Calculated properties

formula & symmetry & functional & result \\
\hline
ZnC8O4F4·4H2O & P-1 & r2SCAN+rVV10 & electron effective mass along an axis tilted 11 degrees from [10−1] 3.0 m_0; m_e* at 31° from the (100) plane normal 11 m_0; electron effective mass at 12° from the b axis 22 m_0 \\
MgSnF4 & C2 & r2SCAN+rVV10 & electron effective mass m_e* along the b direction 0.62 m_0; m_e* along c 1.4 m_0 \\
Cd5Te4Se & P3m1 & r2SCAN+rVV10 & in-plane electron effective mass m*_ab 0.13 m_0; m_e* along c 0.18 m_0 \\
RbIn2Sn2Br7 & Imm2 & r2SCAN+rVV10 & m_e* along a 0.36 m_0; electron effective mass m_e* along the b direction 1.2 m_0; m_e* along c 1.3 m_0 \\
C10H12AgF3N2O2 & P-1 & r2SCAN+rVV10 & electron effective mass along an axis tilted 6 degrees from [1−10] 6.4 m_0; effective mass of electrons in the [110] direction 14 m_0; electron effective mass in a direction tilted 5 degrees from the perpendicular to the ab plane 32 m_0 \\
RbCeTe2 & R-3m & r2SCAN+rVV10 & in-plane electron effective mass m*_ab 12 m_0 \\
Na2DyPuO6 & R3 & DFT (r2SCAN) & in-plane electron effective mass m*_ab 6.6 m_0; m_e* along c 10 m_0 \\
TlPuGeO5 & P-1 & DFT (r2SCAN) & electron effective mass along an axis tilted 4 degrees from [01−1] 11 m_0; electron effective mass along an axis tilted 16 degrees from [011] 22 m_0 \\
Ag2RhF8 & C2/m & DFT (r2SCAN) & electron effective mass along an axis tilted 13 degrees from [101] 0.76 m_0; electron effective mass along an axis tilted 24 degrees from [10−1] 3.2 m_0; electron effective mass m_e* along the b direction 17 m_0 \\
Ca2SiO4 & P21/c & DFT (r2SCAN) & electron effective mass in a direction tilted 14 degrees from the perpendicular to the ab plane 0.49 m_0; electron effective mass perpendicular to that direction 0.51 m_0 \\
CsMnFeCl6 & P312 & r2SCAN+U+rVV10 & in-plane electron effective mass m*_ab 23 m_0 \\
Li4HfGeO6 & C2 & DFT (r2SCAN) & electron effective mass m_e* along the b direction 0.54 m_0; electron effective mass perpendicular to the bc plane 0.56 m_0; m_e* along c 1.6 m_0 \\
Na2In2SnSe6 & C2/m & r2SCAN+rVV10 & electron effective mass in a direction tilted 5 degrees from the a axis 0.33 m_0; electron effective mass m_e* along the b direction 0.48 m_0; electron effective mass in a direction tilted 5 degrees from the perpendicular to the ab plane 0.66 m_0 \\
KSrAsO4 & P212121 & DFT (r2SCAN) & m_e* along a 0.45 m_0; m_e* along c 0.47 m_0; electron effective mass m_e* along the b direction 0.49 m_0 \\
K2Sr3Br8 & C2/m & r2SCAN+rVV10 & electron effective mass m_e* along the b direction 0.38 m_0; m_e* (6° from [001]) 0.40 m_0; m_e* at 6° from the (100) plane normal 0.44 m_0 \\
Ni6OF11 & P1 & r2SCAN+U & m_e* along a 19 m_0 \\
Li2PbSiS4 & I-42m & DFT (r2SCAN) & in-plane electron effective mass m*_ab 0.39 m_0; m_e* along c 1.1 m_0 \\
ordered Rb1.5Na0.5BeF4 & P-3m1 & DFT (r2SCAN) & in-plane electron effective mass m*_ab 0.52 m_0; m_e* along c 0.54 m_0 \\
ZnCr2PaO8 & F222 & r2SCAN+U & m_e* along a 8.7 m_0; electron effective mass m_e* along the b direction 15 m_0; m_e* along c 32 m_0 \\
RbAuSe2 & P4/mbm & r2SCAN+rVV10 & in-plane electron effective mass m*_ab 2.9 m_0; m_e* along c 0.26 m_0 \\
C16H12FeN8 & C2/c & r2SCAN+rVV10 & electron effective mass along an axis tilted 5 degrees from [101] 7.3 m_0; electron effective mass m_e* along the b direction 28 m_0; electron effective mass along an axis tilted 12 degrees from [10−1] 36 m_0 \\
Ba6N3HCl2 & P-3m1 & r2SCAN+rVV10 & in-plane electron effective mass m*_ab 0.63 m_0; m_e* along c 0.92 m_0 \\
Ba3V4O13 & C2/c & DFT (r2SCAN) & m_e* (11° from [001]) 18 m_0; m_e* at 11° from the (100) plane normal 40 m_0 \\
PbMnCl4 & I41/amd & r2SCAN+U+rVV10 & in-plane electron effective mass m*_ab 1.0 m_0; m_e* along c 1.3 m_0 \\
K4WO5 & P-1 & DFT (r2SCAN) & m_e* at 21° from the (100) plane normal 0.84 m_0; electron effective mass along an axis tilted 15 degrees from [1−10] 0.94 m_0; m_e* (13° from [001]) 1.5 m_0 \\
CuPdBr6 & C2/m & r2SCAN+rVV10 & electron effective mass along an axis tilted 6 degrees from [101] 0.59 m_0; electron effective mass along an axis tilted 4 degrees from [10−1] 8.3 m_0; electron effective mass m_e* along the b direction 8.4 m_0 \\
C15H9BrCl2O & P-1 & r2SCAN+rVV10 & electron effective mass at 8° from the b axis 2.3 m_0; electron effective mass in a direction tilted 7 degrees from the a axis 13 m_0 \\
K3Er2YSe6 & C2/m & r2SCAN+rVV10 & m_e* along a 0.46 m_0; electron effective mass m_e* along the b direction 0.46 m_0; effective electron mass along c* 0.72 m_0 \\
BaSr2In2O6 & I4mm & DFT (r2SCAN) & in-plane electron effective mass m*_ab 0.29 m_0; m_e* along c 0.68 m_0 \\
Cs2ZnH4 & Pnma & DFT (r2SCAN) & electron effective mass m_e* along the b direction 0.59 m_0; m_e* along a 0.60 m_0; m_e* along c 0.97 m_0 \\
TaOBrCl2 & C2/m & r2SCAN+rVV10 & electron effective mass m_e* along the b direction 0.83 m_0; electron effective mass in a direction tilted 3 degrees from the perpendicular to the ab plane 4.3 m_0; electron effective mass in a direction tilted 3 degrees from the a axis 16 m_0 \\
SrSi(BO3)2 & R-3 & DFT (r2SCAN) & in-plane electron effective mass m*_ab 1.5 m_0; m_e* along c 3.3 m_0 \\